DFT results

## V6CrMo3 (Amm2)
MS2 results
remark: doubtful: it includes the strain energy of another functional's geometry
mixing energy relative to V3Cr2 and V3Mo2 in the I4/mmm structure: 20.05 meV atom⁻¹